Calculated properties

Crystal  Space group  System  Theory  Remark  Result
bare tetragonal SrTiO3(001), TiO2-ended  -  ordered monolayer of the amine C6H7N (R-NH2 → RNH2*, R = phenyl), grafting density 2.2 molecules/nm², 2 per simulation cell  r²SCAN+rVV10 on rev-vdW-DF2 geometries  this kind of calculation missed its lab check; such changes were mostly too negative  work function shift relative to the uncoated surface, from the vacuum potential step in the absence of band bending -1.27 eV
Si–H bond oxidation by peracetic acid (PAA) in water for the Si(SiH3)(SnH3)(OH)-H cluster model of SiGeSn  -  reactants plus 3 explicit H2O, etchant conc. 1 M, multistep oxidative route  r²SCAN-D4/SMD//B3LYP-D4  this method missed its lab check; the change with temperature is unreliable  log10(k_Eyring/s⁻¹) per bond at 80 °C with 1 mol/L etchant 2.2
initially bare Mo(211), after adsorbing 6.2 N per nm²  -  reaction 1/2 N2(g) → N(surface), 0.97 nm² cell  r²SCAN+rVV10  this method missed its lab check; r2SCAN+rVV10's magnetism here may be an artefact  mean differential reaction energy over the range from zero to this coverage -1.70 eV; coverage-averaged reaction energy, 4.1 nm⁻² → this coverage -1.73 eV
adsorbate-free Pd (111) facet  -  C atom (in C2H5; bonded to 3 H and C; one of 2 alike) of reacted GaEt3 (split into C2H5Ga (on Pd) and 2 × C2H5 (on Pd)), areal coverage of 0.95 per square nanometer  r²SCAN+rVV10  other products may be lower  C-H bond length (min) 1.09 angstrom; maximum bond distance r_max(C–H) 1.10 angstrom; d(C–C) 1.51 angstrom; vertical position with respect to the top non-H surface atom prior to adsorption 2.9 angstrom
dissociation of adsorbed SiH2OC(CH3)(CHC(CH3)(O)) into adsorbed SiHOC(CH3)(CHC(CH3)(O)) and an adsorbed H atom on the (0001) surface of Co  -  -  harmonic transition-state theory on RPBE//rev-vdW-DF2  the barrier may be far too high, as the path may not begin at the reactant's lowest pose  log10 of the forward rate constant in s⁻¹ at 200 °C 10.7; log10 of the forward rate constant in s⁻¹ at 300 °C 11.1; log10 of the forward rate constant in s⁻¹ at 400 °C 11.4; common logarithm of the rate constant of the back reaction in s⁻¹ per site, at 300 °C and unit coverages 9.8
clean AlN(10-10) slab  -  C atom (in C8H24N4Ta; bonded to 3 H and N; C-N 1.48 Å; one of 6 alike) of reacted Ta(NMe2)5 (split into C8H24N4Ta (on Al and N) and C2H6N (on Al)), areal coverage of 0.59 per square nanometer  r²SCAN+rVV10  other products may be lower  C-H bond length (min) 1.09 angstrom; maximum bond distance r_max(C–H) 1.10 angstrom; vertical position with respect to the top non-H surface atom prior to adsorption 2.6 angstrom
gaseous W(CO)5(NH3)  -  name: amminepentacarbonyltungsten  ωB97M-V//ωB97X-D3(BJ)  -  anion relaxation energy, E(relaxed) − E(at neutral geometry), for an anion in loosely bound fragments -0.20 eV
α-cristobalite SiO2(101) slab with 4.9 single Si–OH groups per square nanometer of surface  -  reaction O-InMe2* + H2Se → O-InMe(SeH)* + CH4 (co-reactant's ligand exchange; following O-H* + InMe3 → O-InMe2* + CH4; the grafted In is bonded to one O and one OH of the surface), cell area 1.63 nm²  HSE06-D3(BJ)//r²SCAN+rVV10 with a CCSD(T) cluster correction  not checked against measurements  E(pre-reaction complex) − E(surface) − E(gas-phase reactant) -0.43 eV; E(separated products) − E(separated reactants) -1.44 eV; ΔE (separated reactants → adsorbed products, before desorption) -1.57 eV; desorption energy of the gaseous byproduct 0.13 eV
amorphous In-Ga mixed oxide with a molar In-to-Ga ratio of 3:1  -  In atom (bonded to 6 O at 2.12 to 2.38 Å), pristine, quenched model 5  DFT-r2SCAN  such values missed their lab check, which had only other elements; a learned potential made the glass  ¹¹⁵In quadrupolar coupling constant C_Q -176 MHz; electric field gradient asymmetry parameter 0.43
Si3N4 on the polar faces of Al0.25Ga0.75N  -  Si atom (bonded to 4 N at 1.69 to 1.81 Å; 1.7 Å from the defect's centre; 3.0 Å into the amorphous Si3N4 from the interface at the N face (000-1) of Al0.25Ga0.75N) at an N vacancy (charge +3; 4.0 Å into the amorphous Si3N4 from the interface at the N face (000-1) of Al0.25Ga0.75N) in a stack  DFT-HSE06  one small model of the interface  q_Si (IAO, ground state) 1.51 e
decomposition of AlCl3* to AlCl2* + Cl* on Al/Ni-terminated NiAl(110) preloaded with 3.7 (Cp)/nm²  -  supercell area of 1.64 nm²  harmonic transition-state theory on optB88-vdW//rev-vdW-DF2  the same calculation in rev-vdW-DF2 missed its lab check on clean surfaces' barriers; the saddle has no imaginary mode on a rigid slab; any barrier to entering the layer is left out; may be too fast, as any rise to the separated fragments isn't counted  log₁₀ of the reaction probability per gas-surface collision at 300 °C, without blocking by the layer -5.1
monoclinic ZrO2  P21/c  Hf_Zr–C_O complex, charge +1, spin 1/2, on the O site with 3 Zr at a mean 2.09 Å, about C1 symmetry, nucleus: O with 1 C at 1.44 Å and 3 Zr at 2.23 to 2.24 Å, 1.44 Å from the atom with the most spin  PBEsol on HSE06 geometries  -  Fermi contact hyperfine coupling a_iso of ¹⁷O -4.65 MHz; axial component of the ¹⁷O hyperfine tensor, (A∥ − A_iso)/2 -12.5 MHz; ¹⁷O quadrupole coupling constant -6.63 MHz; spin density integrated over the atom's Voronoi cell 0.080 electrons
ZrSi2  Cmcm  zirconium vacancy diffusion, self-diffusion, axes labelled so that c < a < b  RPBE on r²SCAN geometries  not checked against measurements; a lower path may be missing; activation energies built on it missed their lab check  in-plane migration barrier, (010) plane 5.03 eV; upper bound on the barrier to 3D long-range migration, E_m 5.05 eV
gaseous Mo(iPrCp)  -  name: (isopropylcyclopentadienyl)molybdenum  G0W0@ωB97X-D3(BJ)//ωB97X-D3(BJ)  not checked against measurements  binding energy of occupied level 1, counted from the highest, with levels of like energy grouped 6.0 eV; binding energy of occupied level 2, counted from the highest, with levels of like energy grouped 6.1 eV; binding energy of occupied level 3, counted from the highest, with levels of like energy grouped 7.7 eV; binding energy of occupied level 4, counted from the highest, with levels of like energy grouped 7.9 eV; binding energy of occupied level 5, counted from the highest, with levels of like energy grouped 8.3 eV; binding energy of occupied level 6, counted from the highest, with levels of like energy grouped 8.6 eV
bare (0001)-oriented Ru  -  band of the Ru-O stretch of O bonded to Mo and Ru (one mode per cell) at the reacting site after the step MoO2Cl* → MoO2* + Cl* (earlier: MoO2Cl2 dissociates at its bond to Cl), 1.0 nm² surface cell  rev-vdW-DF2  not checked against measurements; the product may have lower forms  I_IR per cell (E ⊥ surface) 5.1 km/mol
amorphous In-Ga mixed oxide with a molar In-to-Ga ratio of 1:5  -  Ga atom (bonded to 4 O at 1.84 to 1.87 Å), pristine, quenched model 7  DFT-r2SCAN  such values missed their lab check; a learned potential made the glass  ⁷¹Ga quadrupolar coupling constant C_Q -10.8 MHz; electric field gradient asymmetry parameter 0.72
amorphous In-Ga-Zn oxide (In:Ga:Zn = 1:2:1)  -  O atom (bonded to 1 In and 2 Ga; 3.08 Å from the defect) at an O vacancy holding one H (charge -1; as H on metal; the missing O was bonded to 1 In, 1 Ga and 1 Zn; nearest metals Ga at 1.6 Å, Zn at 1.7 Å, In at 2.5 Å, Zn at 3.2 Å and Ga at 3.2 Å)  DFT-r2SCAN  not checked against measurements; a learned potential made the glass; metals trap two of the electrons, and in HSE06 such forms are almost never as stable as charge +1; without the cell's charged background, about 0.2 eV higher per unit of positive charge; with the core hole its sign may differ  O 1s binding energy shift in the initial-state approximation, relative to the O mean in the pristine film 0.43 eV; initial-state contribution to the O 1s binding energy shift, referenced to the same atom with no defect present -0.03 eV
amorphous Ga-Zn oxide (Ga:Zn = 1:1)  -  O atom (bonded to 2 Ga and 2 Zn; 3.87 Å from the defect) at an O vacancy holding two H (charge +2; as one H on metal and a hydroxyl; the missing O was bonded to 2 Ga and 1 Zn; nearest metals Ga at 1.7 Å, Ga at 1.9 Å, Zn at 2.3 Å, Zn at 2.7 Å and Ga at 3.4 Å)  DFT-r2SCAN  not checked against measurements; a learned potential made the glass; without the cell's charged background, about 0.2 eV higher per unit of positive charge; with the core hole its sign may differ  O 1s binding energy shift in the initial-state approximation, relative to the O mean in the pristine film 0.40 eV; initial-state contribution to the O 1s binding energy shift, referenced to the same atom with no defect present -0.06 eV
Ge-substituted InGaZnO4 (R3m, 25% of the Zn sublattice, 3.1×10²¹ cm⁻³)  -  host crystal with unmixed Ga and Zn layers at its undoped r2SCAN lattice constants, regularly spaced neutral dopants on sites with mirror symmetry only, without spin-orbit effects  DFT-r2SCAN  not checked against measurements; the host is distorted throughout the cell  computed lowest unoccupied minus highest occupied band energy in the doped supercell over the k-point set 1.065 eV
a-HfO2 between two Ti3AlC(001) contacts  -  added Al atom (bonded to 4 O at 1.74 to 1.81 Å; 2.9 Å into the amorphous HfO2 from the electrode's outer plane) at Al on Hf's site (2.9 Å into the amorphous HfO2 from the electrode's outer plane) in a stack  LAK ΔSCF on r²SCAN geometries  atoms' shifts narrowly missed their lab check; one small model of the interface; includes a wider rearrangement of the stack; the stack's own moments are left out; the frozen core made Al's shifts 12% off in test molecules  Al 2p core-level shift relative to the mean binding energy inside the defect-free electrode 3.45 eV
amorphous Ga-Zn oxide (Ga:Zn = 5:1)  -  O atom (bonded to 3 Ga; 2.99 Å from the defect) at an O vacancy holding two H (charge +2; as one H on metal and a hydroxyl; the missing O was bonded to 3 Ga; nearest metals Ga at 1.8 Å, Ga at 1.8 Å, Ga at 2.5 Å, Ga at 3.3 Å and Ga at 3.4 Å)  LAK on r²SCAN geometries  such values missed their lab check; a learned potential made the glass  ¹⁷O NMR quadrupolar coupling parameter C_Q 5.84 MHz
O vacancy decorated with 2 H near the interface of Al2O3 on an As-terminated GaAs(001) substrate  -  located 1.8 Å into the amorphous Al2O3 film from interface 1, the upper As-terminated (001) GaAs surface  DFT-HSE06  one site in one model; one charge is only metastable; the passivant doesn't stay bonded at the defect; its depth differs with its charge; this method missed its lab check  (+2/0) charge transition level above the VBM of GaAs -1.22 eV; (+1/0) charge transition level above the VBM of GaAs -2.99 eV
Hf0.75Zr0.25O2:Mg (6.25 cat%) in the monoclinic P21/c phase with compensating V_O on 3.12% of sites  -  stress-free, Hf23Zr7Mg2O62 SQS supercell, one configuration  DFT-r2SCAN  -  tr(ε^S)/3 (static, relative) 17.4; ε_min^S (static, smallest principal value) 15.1; intermediate principal value of the clamped static dielectric tensor 18.1; highest principal component of the static clamped-strain permittivity 19.1
Rh-substituted Cu(100) (one host atom replaced in the top layer)  -  -  rev-vdW-DF2  this method missed its lab check on pure metals  ΔE_sub (Rh from Rh(s), Cu to Cu(s)) 0.51 eV; impurity segregation energy, E(this site) − E(same site type 5.4 Å deep) 0.52 eV
amorphous InGaZnO_x (In/Ga/Zn molar ratio 1/3/6)  -  Zn atom (bonded to 4 O; 3.80 Å from the defect) at interstitial H (charge -1; as a hydroxyl; nearest metals Zn at 2.2 Å, Zn at 2.4 Å, Ga at 2.4 Å, Zn at 2.7 Å and Zn at 2.8 Å)  DFT-r2SCAN  such values missed their lab check; a learned potential made the glass; metals trap two of the electrons, and in HSE06 such forms are almost never as stable as charge +1; includes a lasting rearrangement of the glass  zinc-67 quadrupolar coupling C_Q 27.2 MHz; electric field gradient asymmetry parameter 0.49
WF6 on 1 ML Cl-capped Ge(111) (one Cl atop each top Ge)  -  intact molecule, surface coverage 0.80 nm^-2  RPBE-D3//r²SCAN+rVV10  not checked against measurements  adsorption energy, negative when adsorption is favourable -0.21 eV
pristine CoSi2(111) terminated by a complete Si–Co–Si triple layer  -  Cl atom (in Cl5W; bonded to W; Cl-W 2.37 Å) of reacted WCl6 (split into Cl5W (on Co and Si) and Cl (on Si)), areal coverage of 0.91 per square nanometer  r²SCAN ΔSCF on r²SCAN+rVV10 geometries  not checked against measurements; other products may be lower; a charge-transfer final state, so the main line may lie higher  Cl 2p3/2 binding energy shift relative to Cl bonded to W in gas-phase WCl6 (work function of the adsorbate-free surface added) -3.13 eV; Cl 2p3/2 BE shift due to final-state effects, referenced to Cl bound to W in WCl6 vapor (WF of the adsorbate-free surface added to the BE) -1.93 eV
β-Si3N4(10-10) with 4.5 NH2/nm² and 4.5 NH/nm²  -  loss peak (mostly the symmetric N-H stretch of hydrogen-bonded NH2 bonded to Si) in the infrared difference spectrum (after less before, reacting groups only, field normal to the surface, 20 cm-1 line width) of the step N-H* + Hf(NMe2)4 → N-Hf(NMe2)3* + HNMe2, 1.3 nm² surface cell  r²SCAN+rVV10  such values missed their lab check in r2SCAN+rVV10; the product may have lower forms  harmonic frequency ω 3422 cm-1
substitutional Mn (Ni site) at the (101) twin boundary of NiSi in the MnP structure  -  boundary loaded with 0.99 solute atoms per nm²  PBEsol + Landauer transport  the same calculation in r2SCAN missed its lab check on pure metals' clean boundaries; a lower structure may exist; the solute hardly binds there; the solute's site lies off the boundary plane; the functionals differ widely on the added resistance; what a magnetic solute adds depends strongly on the functional; may not be converged  RA of the spin-up channel alone 2.77 fΩ m²; RA_↓ 3.39 fΩ m²
4H-SiC  -  Sc_Si–B_C complex, polytype: 4H, defect charge: -1, total spin: 1/2, C site: hexagonal, Si site: quasi-cubic, approx. defect point group: Cs  PBEsol on HSE06 geometries  -  total spin population on the B atoms 0.49 electrons; total spin population on the C atoms 0.20 electrons; total spin population on the Sc atoms 0.20 electrons; total spin population on the Si atoms 0.11 electrons
aqueous-phase reaction SiH3-SiH3 + OH⁻ (Si–Si cleavage, Si cluster model)  -  no further explicit waters, etchant at 1 mol/L, associative path  ωB97M-V/SMD//B3LYP-D4  this method missed its lab check; no saddle was found, so a constrained structure stands in for it; with so few waters the separated reactants lie too high, so the etchant seems too reactive  relative electronic energy of TS2 (Si–Si scission, separated reactants = 0) -43.3 kJ/mol
gas-phase reaction RhCl(PF3)2 + H2 → RhH(PF3)2 + HCl  -  -  PBE0-D3(BJ)  not checked against measurements  molar reaction entropy Δ_rS_m at 298 K and 1 bar 36 J/(mol K)